Sr3AlHO4 in I4/mcm; r²SCAN+U ΔSCF, scaled to measurement; estimated energy of Ce³⁺'s lowest 4f-5d absorption: 3.23 eV
TiV2O7 in Pa-3; DFT (r2SCAN); depth of the self-trapped hole's level: 1.22 eV; hole self-trapping energy: 0.46 eV
Ag5Hf2F13 in C2/m; r²SCAN+rVV10; energy of formation: -2.6 eV/atom
CuBS2 in I-42d, Ni on Cu's site; the study of a defect (r²SCAN, against HSE06's band edges); defect's formation energy in mid-gap, under the growth that favours it: 0.38 eV
Rb2Ba4O5 in P-3m1; hybrid DFT (HSE06); calculated band gap: 2.1 eV
Mg3ZnTe4 in P-43m; DFT (r2SCAN); volume: 32 Å³/atom
W2TeSe3 in P3m1; hybrid DFT (HSE06); calculated band gap: 1.3 eV
Sr2Bi2O7 in Imma; r²SCAN+rVV10; bulk modulus: 121 GPa